According to the Bethe-Salpeter equation (on r²SCAN's bands), Cs2HfCl6 (Fm-3m) (gap: HSE06) has a binding energy of the lowest singlet exciton by the Bethe-Salpeter equation of 1.937 eV, a height of the first bright exciton above the lowest singlet of 368 meV, a total oscillator strength of the first bright exciton of 1.66 per nm³, a best-polarised oscillator strength of the first bright exciton of 1.7 per nm³ and a height of the lowest singlet exciton above the lowest triplet of 231.3 meV.
At the the Bethe-Salpeter equation (on r²SCAN's bands) level, ZrNCl (R-3m) (gap: HSE06) shows a binding energy of the lowest singlet exciton by the Bethe-Salpeter equation of 0.434 eV and a height of the lowest singlet exciton above the lowest triplet of 41.2 meV.
According to the Bethe-Salpeter equation (on r²SCAN's bands), RbAlMo2O8 (P-3m1) has a binding energy of the lowest singlet exciton by the Bethe-Salpeter equation of 2.480 eV, a height of the first bright exciton above the lowest singlet of 457 meV, a separation of the lowest singlet from the first that isn't dark of 154 meV, a total oscillator strength of the first bright exciton of 0.30 per nm³, a best-polarised oscillator strength of the first bright exciton of 0.5 per nm³ and a height of the lowest singlet exciton above the lowest triplet of 460.5 meV.
According to the Bethe-Salpeter equation (on r²SCAN's bands), PbSnP2S6 (P21) has a binding energy of the lowest singlet exciton by the Bethe-Salpeter equation of 0.145 eV, a separation of the lowest singlet from the first that isn't dark of 27 meV and a height of the lowest singlet exciton above the lowest triplet of 42.7 meV.
At the the Bethe-Salpeter equation (on r²SCAN's bands) level, SrCa4O5 (C2/m) shows a binding energy of the lowest singlet exciton by the Bethe-Salpeter equation of 0.579 eV, a height of the first bright exciton above the lowest singlet of 0.000 meV, a separation of the lowest singlet from the first that isn't dark of 0.000 meV, a total oscillator strength of the first bright exciton of 2.14 per nm³, a best-polarised oscillator strength of the first bright exciton of 3.2 per nm³ and a height of the lowest singlet exciton above the lowest triplet of 56.4 meV.
At the the Bethe-Salpeter equation (on r²SCAN's bands) level, YAlS3 (Pnma) (gap: HSE06) shows a binding energy of the lowest singlet exciton by the Bethe-Salpeter equation of 0.231 eV, a height of the first bright exciton above the lowest singlet of 42 meV and a separation of the lowest singlet from the first that isn't dark of 42 meV.
At the the Bethe-Salpeter equation (on r²SCAN's bands) level, NaScO2 (P63/mmc) shows a binding energy of the lowest singlet exciton by the Bethe-Salpeter equation of 1.160 eV, a height of the first bright exciton above the lowest singlet of 61 meV, a separation of the lowest singlet from the first that isn't dark of 61 meV, a total oscillator strength of the first bright exciton of 1.42 per nm³, a best-polarised oscillator strength of the first bright exciton of 2.1 per nm³ and a height of the lowest singlet exciton above the lowest triplet of 172.3 meV.
At the the Bethe-Salpeter equation (on r²SCAN's bands) level, TlSbF6 (R-3) (gap: G0W0) shows a binding energy of the lowest singlet exciton by the Bethe-Salpeter equation of 1.462 eV, a height of the first bright exciton above the lowest singlet of 0.000 meV, a separation of the lowest singlet from the first that isn't dark of 0.000 meV, a total oscillator strength of the first bright exciton of 1.84 per nm³, a best-polarised oscillator strength of the first bright exciton of 5.5 per nm³ and a height of the lowest singlet exciton above the lowest triplet of 482.2 meV.
At the the Bethe-Salpeter equation (on r²SCAN's bands) level, zircon-type ScPO4 (I41/amd) (gap: G0W0) shows a binding energy of the lowest singlet exciton by the Bethe-Salpeter equation of 1.246 eV, a height of the first bright exciton above the lowest singlet of 80 meV, a separation of the lowest singlet from the first that isn't dark of 44 meV and a height of the lowest singlet exciton above the lowest triplet of 14.1 meV.
At the the Bethe-Salpeter equation (on r²SCAN's bands) level, K3VO4 (Pnma) shows a binding energy of the lowest singlet exciton by the Bethe-Salpeter equation of 2.943 eV, a separation of the lowest singlet from the first that isn't dark of 327 meV and a height of the lowest singlet exciton above the lowest triplet of 344.9 meV.
At the the Bethe-Salpeter equation (on r²SCAN's bands) level, CsCdCl3 (P63/mmc) shows a binding energy of the lowest singlet exciton by the Bethe-Salpeter equation of 0.858 eV, a height of the first bright exciton above the lowest singlet of 459 meV, a separation of the lowest singlet from the first that isn't dark of 459 meV, a total oscillator strength of the first bright exciton of 2.72 per nm³, a best-polarised oscillator strength of the first bright exciton of 4.1 per nm³ and a height of the lowest singlet exciton above the lowest triplet of 376.0 meV.